Crystal	Space group	System	Method	Remark	Result
(001) BaPt4B4 surface	I4/m	7.0 Å film	rev-vdW-DF2	doubtful: the cells may differ in a second way, such as a distortion that only some of them made, so their differences needn't come from the stated change	density of states within about 0.2 eV of the Fermi level 0.185 states/eV per atom
(110) Pt3Au surface	P4/mmm	5.9 Å film	GGA-PBEsol	-	density of states within about 0.2 eV of the Fermi level 1.466 states/eV per atom
Mn4NiAuN2	P-6m2	(11-20) surface, 4.2 Å film	GGA-PBEsol	doubtful	density of states within about 0.2 eV of the Fermi level 0.675 states/eV per atom; spin polarisation near the Fermi level -32.62 %; largest spin moment on one atom 3.100 μB
RhPd	-	(0001) film, about 9 Å thick ({0001} on the underlying hexagonal axes), with Li for the outermost Pd	PBEsol+SOC	-	density of states within about 0.2 eV of the Fermi level 1.044 states/eV per atom
V2CGe	R3m	-	r²SCAN	-	density of states within about 0.2 eV of the Fermi level 0.644 states/eV per atom; mean Fermi velocity 2.954 10⁵ m/s
(110) Y3Zn2Al3 surface	Cmcm	8.1 Å film	HSEsol	-	density of states within about 0.2 eV of the Fermi level 0.549 states/eV per atom
(110) Cs2NaTiCl6 surface	Fm-3m	14.6 Å film	DFT-LDA	-	density of states within about 0.2 eV of the Fermi level 0.741 states/eV per atom; spin polarisation near the Fermi level 100 %; largest spin moment on one atom 0.965 μB
(11-20) PtAg3 surface	R-3m	4.2 Å film	WC	-	density of states within about 0.2 eV of the Fermi level 0.691 states/eV per atom
(100) La4RuIr surface	Cmmm	14.1 Å film	HSE	-	density of states within about 0.2 eV of the Fermi level 0.414 states/eV per atom
WCr3Al2C2	P3m1	-	HSE	-	density of states within about 0.2 eV of the Fermi level 0.338 states/eV per atom
(111) L12 TiRh3 surface	-	8.8 Å film	optB88-vdW	-	density of states within about 0.2 eV of the Fermi level 1.026 states/eV per atom
(101) Y3AgZn2 surface	P4/mmm	6.7 Å film	DFT-LDA	-	density of states within about 0.2 eV of the Fermi level 1.171 states/eV per atom